First-principles data

| Formula | Space group | System | Functional | Remark | Result |
|---|---|---|---|---|---|
| trigonal niobium subcarbide (Nb2C) | P-3m1, trigonal | - | SG4 | - | density of states within about 0.4 eV of the Fermi energy 0.497 states/eV per atom |
| rhombohedral NaAsSe2 | R-3m, rhombohedral | - | vdW-DF-cx | without LO-TO splitting | highest optical phonon frequency at Γ 227 cm-1 |
| rhombohedral Au3SbSeTe3 | R3m, rhombohedral | - | GGA-PBEsol | - | C33 80.88 GPa; C44 23.26 GPa; Voigt-Reuss-Hill Poisson ratio ν_VRH 0.314; polycrystalline longitudinal elastic wave velocity vl 3.077 km s⁻¹; polycrystalline transverse sound velocity 1.603 km s⁻¹; elastic Debye temperature θD 182.0 K |
| cubic copper(II) hexafluorotitanate (CuTiF6) | Fm-3m, cubic | - | PBEsol+SOC | - | theoretical band gap Eg 0.0 eV |
| trigonal NbWSSe3 | P3m1, trigonal | P = 8 GPa | r2SCAN+D3(BJ) | - | lowest Γ-point phonon frequency excluding acoustic modes (imaginary reported as negative) 37.61 cm-1 |
| elpasolite K2LiAlH6 | - | +0.8% equibiaxial strain in (001) | r2SCAN+D3(BJ)-ATM | without LO-TO splitting | highest optical phonon frequency at Γ 1530 cm-1 |
| tetragonal CaAg2Se2 | I4/mmm, tetragonal | - | MS0 | - | volume 22 Å³/atom |
| orthorhombic Al3P2As | C222, orthorhombic | P = 4.5 GPa | rSCAN | - | theoretical smallest valence-to-conduction band gap at the same k-point 1.745 eV |